F_O defect in a-In-Zn-O (In/Zn = 2/1), at an O position whose bonds to In were 2.07, 2.15, 2.23 and 2.52 Å long before the defect was created by HSE06 (remark: a learned potential made the glass; not checked against measurements; one site in one model) -> Fermi level, counted upwards from the conduction band minimum, at which the ion takes two electrons and parts into a neutral O vacancy and a distant ion (charge +1) 0.60 eV
a-In–Ga–Zn–O with cation ratio In:Ga:Zn = 2:3:1, nearest metal to an H on metal at an O vacancy holding two H (charge +2) by LAK on r²SCAN geometries (remark: such values missed their lab check; a learned potential made the glass; some sites include a lasting rearrangement of the glass) -> average magnitude of C_Q(⁷¹Ga) over 8 such Ga sites 17.2 MHz, smallest absolute ⁷¹Ga NQCC (C_Q) across 8 sites where that atom is Ga 7.0 MHz, max abs(C_Q) of ⁷¹Ga for 8 sites with Ga as that atom 28.0 MHz, 1σ dispersion of the absolute quadrupole coupling constant C_Q of gallium-71 over 8 sites occupied by gallium 7.3 MHz
a-Ga-Zn-O (cation ratio Ga:Zn = 1:5), Zn atom (bonded to 4 O; 3.73 Å from the defect) at an O vacancy holding two H (charge 0; as two H on metals; the missing O was bonded to 4 Zn; nearest metals Zn at 1.6 Å, Zn at 2.1 Å, Zn at 2.1 Å, Zn at 2.7 Å and Zn at 3.5 Å) by HSE06 on r²SCAN geometries (remark: such values missed their lab check; a learned potential made the glass; includes a lasting rearrangement of the glass; the sign means little, as η is near 1) -> ⁶⁷Zn C_Q -25.1 MHz
wet-etch step in which aqueous NH2O⁻ breaks the Si-H bond of the silicon model cluster SiH2(SiH3)-H, associative attack at 1 molar etchant, with 3 more water molecules included explicitly by ωB97M-V/C-PCM//B3LYP-D4 (remark: this method missed its lab check; the change with temperature is unreliable) -> log10(k_Eyring/s⁻¹) per bond at 80 °C with 1 mol/L etchant 2.2
P4̅m2 InAlP2 with Ge at 1.4×10²¹ cm⁻³ on 6.25% of P sites, ordered alloy phase, periodic dopants in the neutral charge state, undoped r2SCAN lattice vectors, spin-orbit effects omitted by HSE06 on r²SCAN geometries (remark: not checked against measurements; its carriers are neither clearly free nor bound) -> height of the conduction valley at 0.21 of the Γ-to-Z distance above the conduction band minimum in the pristine host 0.136 eV, change on doping in the energy of the conduction valley at 0.21 of the way from Γ to Z relative to the band edge 0.012 eV, R electron valley energy relative to the conduction band bottom in the undoped host 0.327 eV, Δ energy of the R conduction valley above the CBM, doped vs. undoped 0.010 eV
polar Pca2₁ phase of HfO2 with 6.25 cat.% La and compensating vacancies on 1.56% of O sites, (001) film with εxx = εyy = -1% in the film plane, one Hf30La2O63 SQS supercell, homogeneous reversal, former spacer layers carrying the polarization afterwards and former polar layers acting as spacers by LDA (remark: not checked against measurements) -> transition-state energy for polarization switching, relative to the initial polar state 67.3 meV per formula unit, energy of the polarization-reversed state with respect to the starting state, for a fixed dopant arrangement 36.4 meV per formula unit, Ps along c (ΔP/2) 52.2 μC/cm2
wurtzite GaN [P63mc], Tc on Ga's site, charge +2, spin 1, about C3v symmetry, nucleus: Ga with 4 N at 1.94 to 1.96 Å, 5.53 Å from the atom with the most spin, mean of 3 alike by PBEsol on HSE06 geometries (remark: the isotropic part lacks core polarization) -> A_iso(⁶⁹Ga) 1.58 MHz, dipolar hyperfine coupling T(⁶⁹Ga) (A∥ = A_iso + 2T) 0.17 MHz
β-Si3N4 [P63/m], interstitial Zn, neutral, averaged over directions by r²SCAN + T-matrix and Boltzmann transport (remark: this method missed its lab check; this method makes the pure crystal's conductivity far too high; a defect's relative effect may be much too large; rough, as an atom is too loosely held to be harmonic) -> concentration of defects at which the phonon thermal conductivity at 300 K falls by 10% 9.6e+18 per cm³, concentration of defects at which the phonon thermal conductivity at 300 K falls by 50% 1.5e+20 per cm³
tetragonal TaAl3 [I4/mmm, #139], (101) cleavage, TiAl3 prototype, Pearson symbol tI8 by r2SCAN (remark: this method missed its lab check; r2SCAN probably overstates the clean faces' magnetism; leaves out plastic flow and lattice trapping) -> Griffith fracture toughness K_Ic (min. over crack front orientations) 1.06 MPa m^0.5, Griffith fracture toughness K_Ic (max. over crack front orientations) 1.07 MPa m^0.5
RuTi [Pm-3m], Nb migration by the vacancy mechanism, on Ru's site, paired with a vacancy of Ru by optB86b-vdW on r²SCAN geometries (remark: not checked against measurements; a structure wasn't relaxed in its final electronic state; an upper bound; activation energies built on it missed their lab check) -> 3D migration barrier 4.00 eV, peak energy of the highest impurity–vacancy exchange step, measured from the most strongly bound impurity–vacancy pair 2.54 eV
α-cristobalite SiO2(101) with 4.9 single silanols per nm², etch step (*CH2)Si(CH3)3 + HF(g) + NH3(g) → *CH3 + NH3(g) + SiF(CH3)3(g) (HF breaking the last Si-C back bond, with NH3 as the proton's relay), 1.63 nm² cell by HSE06-D3(BJ)//r²SCAN+rVV10 -> theoretical energy gap Eg of the thin slab with its surface states prior to the reaction 6.50 eV, vacuum-aligned HOMO level of the starting slab -7.78 eV, LUMO level of the slab before the etch step (E_vac = 0) -1.28 eV, theoretical post-step slab gap (thin slab, incl. surface states, free of gaseous products) 7.49 eV, highest occupied eigenvalue of the reacted slab, referenced to the vacuum level, with no gas-phase products present -8.82 eV, vacuum-aligned lowest unoccupied level of the product slab, free of gaseous products -1.33 eV
metal-ferroelectric-metal stack of (111)-oriented Pca2_1 Hf0.5Zr0.5O2 and Pt(111) electrodes at zero bias, 6 cation planes thick, ordered alloy, fcc Pt strained to fit the film, abrupt single-domain model, polarization counted from cubic fluorite, with La in place of all the outermost cations and 1/2 O removed for each outermost cation at its top interface by RPBE on r²SCAN+rVV10 geometries (remark: not checked against measurements; an electrode reconstructed; such voltages were far off in lab checks, mostly with the wrong sign) -> built-in potential at zero displacement field (top minus bottom electron barrier) 0.84 V
Ru(0001), with a quarter layer of O in hcp hollows (2×2), recoil ejection of Ru from the surface, kick along the outward normal to the Ru atom, which has 10 Ru-Ru and 1 Ru-O bonds to the surface and lies 1.14 Å below the highest atom, 1.01 nm² cell at 0 K, one trajectory after a recoil of 9.66 eV by r²SCAN molecular dynamics -> potential energy change at 127.47 fs 8.04 eV, potential energy change at 163.47 fs 8.38 eV
coherent epitaxial film of Al0.25Ga0.75N on the (0001) surface of GaN, Ga atom (bonded to 1 H at 1.67 Å and 3 N at 1.92 to 1.93 Å; bonded to the added H; 0.9 Å into the GaN from the interface at the Ga face (0001) of GaN) at an N vacancy with added H (charge 0; 0.9 Å into the GaN from the interface at the Ga face (0001) of GaN) in a stack by PBEsol ΔSCF on HSE06 geometries (remark: atoms' shifts narrowly missed their lab check; one small model of the interface; the alloy is an ordered stand-in) -> Ga 2p CLS vs. the same atom with the defect absent 0.25 eV, Ga 2p chemical shift due to initial-state effects, relative to the same atom in the defect-free system 0.49 eV, final-state (screening) contribution to the Ga 2p binding energy shift relative to the same atom in the defect-free structure -0.24 eV
Ge diffusion along the Ru(0001)/Ti-terminated TiN(111) coincidence interface, lattices matched 16:13 by surface cells, in-plane rotation 13.9°, TiN lattice strained to fit by 0.3% and 0.3% by r2SCAN (remark: this method missed its lab check; an idealized interface) -> E_seg relative to the most stable bulk Ru site (negative = bound) -0.69 eV
a free-standing (101) film of 6 cation layers cut from tetragonal (P42/nmc) ZrO2, indexed on a 3.6 × 3.6 × 5.2 Å cell, with 2 H2O taken up on each face, doped with 2 N for O and 1 O vacancy per 45 Å² cell, dopants in the middle layers by LDA on r²SCAN+rVV10 geometries (remark: not checked against measurements) -> solution energy with NH3 consumed and H2O released 2.981 eV per N